DFT results

the reaction SiHOH* → OH* + SiH* on Ru(10-15) was studied in RPBE//rev-vdW-DF2 (remark: the barrier may be far too high, as the path may not begin at the reactant's lowest pose), where its activation energy from the adsorbed reactant equals 0.87 eV.

an isolated Cu atom dissolved in compacted a-SiO₂ (in the -1 charge state, mean over the most stable site of each cell) was studied in r2SCAN meta-GGA (remark: the glass is a bond-switching model), where its Bader charge of Cu equals 0.18 e and its total magnetic moment equals 0 μB.

Liᵢ in cubic Dy₂O₃ (Ia3̄) was studied in r2SCAN with HSE06 band edges (remark: a lower state may be missing; a further charge may be stable), where its q_max (stable charge states) equals 1 e and its lowest thermodynamically stable charge state equals 0.00 e.

F on O's site in amorphous In-Ga-Zn oxide (In:Ga:Zn = 4:1:1) (at an O site originally bonded to Ga at 1.98 Å, Zn at 2.05 Å, In at 2.11 Å, In at 2.21 Å, Fermi level at the conduction band minimum, against ½F2 and ½O2) was studied in r2SCAN meta-GGA (remark: a learned potential made the glass; not checked against measurements; one site in one model; may include the glass's own relaxation), where its ΔE_f (charge +1) equals -1.26 eV.

chlorine adatom on the clean InAs (110) surface (adsorbate surface density 0.64 × 10¹⁸ m⁻²) was studied in RPBE-D3//r2SCAN+rVV10 (remark: the same calculation in r2SCAN+rVV10 missed its lab check; a self-trapped state could be lower; the gap nearly closes, so it's sensitive to the cell and method), where its adsorption energy, negative when adsorption is favourable equals -2.42 eV and its E_ad referenced to 0.5 Cl₂ equals -1.12 eV.

Within r2SCAN with spin–orbit coupling + Boltzmann transport, CrB-type ZrAl (Cmcm) (remark: the same calculation in r2SCAN missed its lab check) is found to have an electron mean free path in the a direction at 295 K, as the ρλ product over the electron-phonon resistivity of 4.04 nm, a b-axis electron mean free path at 295 K, ρλ/ρ_ph of 4.79 nm, an electron mean free path in the c direction at 295 K, as the ρλ product over the electron-phonon resistivity of 5.26 nm, a current-weighted electron mean free path along the a axis at 295 K of 4.78 nm, a current-weighted electron MFP along b at 295 K of 4.84 nm and a λ_e along c (current-weighted, T = 295 K) of 5.54 nm.

Within r2SCAN-D4//ωB97X-D3(BJ), the gas-phase dissociative electron attachment e⁻ + Si(NH2) → Si + NH2⁻ (remark: not checked against measurements) is found to have a 0 K thermochemical limit for the reaction of 3.76 eV.

Within RPBE//rev-vdW-DF2, the decomposition of chemisorbed or physisorbed Co(C₂H₅)Cl to surface-bound Co(C₂H₄)Cl and H on Al/Co-terminated CoAl(110) (remark: this method puts whole depositions too far uphill; the program warned about an electronic state) is found to have a ΔE_r (each adsorbed species calculated separately) of 0.05 eV.

gaseous SiMe2(NiPr2) (name: (diisopropylamido)dimethylsilicon) was studied in ωB97M-V//ωB97X-D3(BJ), where its Si 3p character of the orbital vacated on vertical ionization equals 47 %, its N 2p character of the orbital vacated on vertical ionization equals 18 %, its Si 3s character of the orbital vacated on vertical ionization equals 13 %, its C 2p character of the orbital vacated on vertical ionization equals 9 %, its H 1s character of the orbital vacated on vertical ionization equals 6 % and its weight of the vertical-ionisation hole orbital outside the span of the occupied free-atom shells equals 4 %.

Within r2SCAN+rVV10, a C atom (bonded to 3 H and O) of intact adsorbed SiMe3(OMe) on amorphous HfO₂ bearing 6.7 OH groups per square nanometer (adsorbed at a surface density of 0.84 × 10¹⁴ per cm²) (remark: one small patch, and a learned potential made the glass) is found to have a d_C-H of 1.09 Å, a d_C-O of 1.44 Å and a height above the topmost non-hydrogen atom of the adsorbate-free surface of -1.2 Å.

the gas-phase reaction GaHMe2 → GaHMe + Me was studied in CCSD(T)//PBE0-D3(BJ) (remark: not checked against measurements), where its DH_298 (bond dissociation enthalpy) equals 319.2 kJ/mol.

V_Si in zinc-blende SiGe (ordered alloy, lowest-energy configuration for each charge state) was studied in HSE06 hybrid DFT (remark: the spin is unsure; it may have changed its form; not checked against measurements), where its formation energy relative to the unstrained crystal at -2% biaxial strain in the (001) plane, most stable orientation, defect charge -1, Fermi energy at the valence band edge equals -699 meV.